PBEsol0 gives Pt2Ti2S6TeSe (Cm) a calculated smallest direct gap of 1.805 eV.
HSE06 hybrid DFT gives IrKS2 (R3m) (+3% uniaxial strain along [0001]) a calculated smallest direct gap of 2.421 eV, a strain energy per atom of 4.869 meV per atom and a tension-positive uniaxial stress of 2.562 GPa.